Crystal, Space group, Functional, Largest site-resolved magnetic moment [μ_B], Js [T], E(lowest non-FM order) − E(FM) [meV per magnetic atom]
RbN, "P-62m, No. 189", r2SCAN, 0.34, 0.08, -9